| Formula | Case | Theory | Remark | Shortest non-bonded adsorbate Cl to surface Ge distance [Å] | Maximum change in Ge–Cl bond length upon adsorption [Å] |
|---|---|---|---|---|---|
| clean p(2×2) Ge(100) with tilted (buckled) surface dimers and adsorbed GeCl4 | non-dissociative adsorption, θ = 0.78 nm⁻² | r2SCAN+rVV10 | at best metastable, as a reacted form is lower in r2SCAN+rVV10 | 3.12 | 0.023 |